* tetragonal GaCuPt₂ in P4/mmm: HSE12s (remark: without LO-TO splitting) highest optical phonon frequency at Γ 213 cm^-1